formula & case & functional & remark & result \\
\hline
RuF₅* dissociation to RuF₄* + F* over the Ru/Si-terminated CsCl-type RuSi(110) slab & - & harmonic transition-state theory on optB88-vdW//rev-vdW-DF2 & the same calculation in rev-vdW-DF2 missed its lab check on barriers & log10 of the forward rate constant in s⁻¹ (200 °C) 1.0; log10 of the forward rate constant in s⁻¹ (300 °C) 2.7; log10 of the forward rate constant in s⁻¹ (400 °C) 3.8; log10 of the backward rate constant in s⁻¹ (300 °C, per site at unit coverages) -1.8; log10 of the reaction probability per collision from the gas (300 °C) 0.0 \\
an adlayer of CN on Al-terminated θ-CuAl2(001) & 1.46 nm² cell & r2SCAN+rVV10//rev-vdW-DF2 & not checked against measurements; the surface itself rearranges; lies above a mixture of thinner and denser layers in rev-vdW-DF2 & mean formation energy per adsorbate (5.5 per nm², against CH4(g), NH3(g) and H2(g)) 2.55 eV; mean formation energy per adsorbate (8.2 per nm², against CH4(g), NH3(g) and H2(g)) 2.67 eV \\